{"formula": "ordered Sn0.5Si0.5C", "sg": "R3m, No. 160", "case": "bismuth dopant on a tin site (Bi_Sn), 1 in 7", "xc": "r2SCAN", "substitution energy [eV]": 2.2}
{"formula": "InGaNAs", "sg": "Cm", "case": "P substituting for N (next to 1 Ga and 3 In), 1 in 8", "xc": "r2SCAN", "substitution energy [eV]": -0.4}
{"formula": "TaRuPd2", "sg": "P4/mmm, No. 123", "case": "niobium dopant on a tantalum site (Nb_Ta), 1 in 8", "xc": "vdW-DF3-opt1", "remark": "doubtful: it includes the strain energy of another functional's geometry", "substitution energy [eV]": 0.2}
{"formula": "ordered PtS0.75SeTe0.25", "sg": "P1, No. 1", "case": "arsenic dopant on a sulfur site (As_S) (site 2 of 3), 1 in 6", "xc": "optB88-vdW", "remark": "doubtful: it includes the strain energy of another functional's geometry", "substitution energy [eV]": 0.5}